| crystal | symmetry | system | theory | remark | result | expt. |
|---|---|---|---|---|---|---|
| ScZn<sub>2</sub>NaO<sub>4</sub> | R-3m, #166 | - | DFT-r2SCAN | - | shear modulus 60 GPa; Young's modulus 155 GPa | - |
| spinel ZnGa2O4 | Fd-3m | temperature: 300 | Boltzmann equation in PET-MAD, on a structure that the potential relaxed and DFT didn't | - | mean lattice thermal conductivity at 300 K by the Boltzmann equation in a learned potential 20.84 W/(m K); lattice thermal conductivity in its best direction at 300 K by the Boltzmann equation in a learned potential 20.84 W/(m K); lattice thermal conductivity in its worst direction at 300 K by the Boltzmann equation in a learned potential 20.84 W/(m K); ratio of the best direction's lattice thermal conductivity to the worst's at 300 K by the Boltzmann equation in a learned potential 1.00; mean lattice thermal conductivity with one isotope of each element at 300 K by the Boltzmann equation in a learned potential 21.19 W/(m K); mean width of the phonons, as a share of their frequency, at 300 K by the Boltzmann equation in a learned potential 1.61 % | thermal conductivity = 22.1 W/(m K) (spinel, single crystal, 298 K) |
| Cs<sub>3</sub>SbTe<sub>4</sub> | Pnma, #62 | (210) surface plane | r²SCAN+rVV10 | perhaps lowered by a distortion | surface energy 0.26 J/m² | - |
| Zr<sub>3</sub>Ca<sub>2</sub>O<sub>8</sub> | C2/m, #12 | - | r²SCAN0 | - | calculated band gap 6.61 eV | - |
| scandium oxyiodide | C2/m, #12 | temperature: 300 | Boltzmann equation in r²SCAN+rVV10 | - | mean lattice thermal conductivity at 300 K by the Boltzmann equation in r2SCAN 3.94 W/(m K); lattice thermal conductivity in its worst direction at 300 K by the Boltzmann equation in r2SCAN 0.74 W/(m K); ratio of the lattice thermal conductivity in r2SCAN with dispersion forces at 300 K in the best direction to that in the worst 9.3; mean width of the phonons, as a share of their frequency, in r2SCAN with dispersion forces at 300 K 1.9 %; share of the lattice thermal conductivity that is tunnelling between modes at 300 K by the Boltzmann equation in r2SCAN 5.00 % | - |
| BiPO<sub>6</sub>FI | P2<sub>1</sub>/c, #14 | - | r²SCAN+rVV10 | - | density 5.85 g/cm³; energy above competing phases 21 meV/atom; cohesive energy 4.12 eV/atom | - |
| RbPrSe4 | P4/nbm | - | r²SCAN+rVV10 | - | density 5.12 g/cm³; energy above competing phases -10 meV/atom | - |
| Ti<sub>3</sub>SrO<sub>7</sub> | P2<sub>1</sub>/m, #11 | - | DFT-HSE06 | - | formation energy -3.24 eV per atom | - |
| Sc3B5C | P-62m | (30-32) surface | DFT-r2SCAN | - | work function 3.46 eV | - |
| SrAs<sub>2</sub> | P2<sub>1</sub>/c, #14 | (10-1) surface plane | r²SCAN+rVV10 | - | surface energy 0.71 J/m² | - |
| Al<sub>2</sub>GaFeMg<sub>2</sub>O<sub>8</sub> | P222<sub>1</sub>, #17 | - | Boltzmann equation in r²SCAN+U | without scattering by spins | ratio of the best direction's lattice thermal conductivity to the worst's at 300 K by the Boltzmann equation in r2SCAN+U 1.19; lattice thermal conductivity in r2SCAN+U at 300 K in the worst direction 18.1 W/(m K); mean lattice thermal conductivity at 300 K by the Boltzmann equation in r2SCAN+U 19.91 W/(m K) | - |
| Zn<sub>3</sub>Cu<sub>2</sub>Se<sub>5</sub> | R3m, #160 | - | DFT-r2SCAN | - | width of the clear window above the lowest plasmon 0.00 eV; width of the hyperbolic range of photon energy 0.39 eV; chroma C* 17; lightness L* 35; redness a* -5; yellowness b* -16 | - |
| CaTl<sub>4</sub>Te<sub>3</sub> | I4/mcm, #140 | temperature: 300, bands: hse06, carriers: holes, doping: 19 | AMSET without the carriers' screening of phonons (r²SCAN's bands fitted to HSE06's, with spin-orbit coupling) | - | Seebeck coefficient with 10¹⁹ holes per cm³ at 300 K by AMSET 98 μV/K; peak power factor with holes at 300 K by AMSET 2.4 μW/(cm K²); peak power factor with holes at 300 K by AMSET along the best axis 2.6 μW/(cm K²); ratio of the best axis's peak power factor with holes at 300 K by AMSET to the worst axis's at that doping 1.2; peak figure of merit with holes at 300 K for an assumed lattice 0.07 | - |
| Tl4TiSnO6 | P-1 | - | r²SCAN+U | - | net magnetic moment 0.00 μB per atom | - |
| calcium digermanide | P-3m1, #164 | (11-22) surface plane | DFT-r2SCAN | - | surface energy 0.70 J/m² | - |
| Be2PN3 | Cc | - | DFT-HSE06 | - | calculated least direct gap 4.96 eV; density 3.26 g/cm³; energy above competing phases -156 meV/atom | - |